Simulation summary

CsK3Cd4Sb4 (space group P2/m)
functional: PBE
energy of formation: -0.40 eV/atom